Simulation summary

crystal; space group; system; theory; result
Y2AgSe; Cmcm; (110) surface, 3.9 Å film; HSEsol; calculated band gap 0.0 eV
monoclinic PbCd₅S₃Se₃; Cm; neutral Vac_S (next to 2 Cd and 2 Pb), 36 atoms per supercell; DD-r2SCANH; "calculated widest gap near the Fermi level 1.695 eV; calculated gap between filled and empty levels 1.695 eV"
trigonal Sr₃TaTi₂O₉ (strontium tantalum titanium oxide); P3̄m1; -; PBEsol+DMFT; "largest lasting moment of a d shell in the paramagnet 0.164 μB; largest instantaneous moment of a d shell 1.247 μB"
rhombohedral intermetallic Sc₄NiCu₂Ga; R3̄m; -; r2SCAN+rVV10; density of states within about 0.2 eV of the Fermi level 0.660 states/eV per atom